formula; space group; method; magnetic moment [μB per atom]
Y4Ni3HfO14; R-3m; r2SCAN+U; 0.00
Sc2WC3; Immm; r2SCAN meta-GGA; 0.00
Zr2Co; I4/mcm; r2SCAN meta-GGA; 0.00
Mg2NiBeGe2; P-4m2; r2SCAN meta-GGA; 0.00